{"formula": "cubic Pd(110)/cubic CrN(100)", "xc": "r2SCAN+rVV10", "shortest distance across the interface [angstrom]": 2.17, "interface dipole Δ [eV]": 1.24}
{"formula": "tetragonal Co2B(110)/tetragonal MnO2(100)", "xc": "r2SCAN+rVV10", "remark": "this method failed a lab check: work of separation", "work of separation per unit area [J m⁻²]": 3.07}
{"formula": "Fm-3m CaF2(111) on P212121 KAs(010)", "xc": "r2SCAN+rVV10", "work of separation per unit area [J m⁻²]": 0.188, "shortest distance across the interface [angstrom]": 2.72, "interface dipole Δ [eV]": 0.448}
{"formula": "OSc6Sn2", "sg": "P-3m1, trigonal", "xc": "r²SCAN", "remark": "the magnetic order is undecided", "net magnetization [μ_B/atom]": 0.5}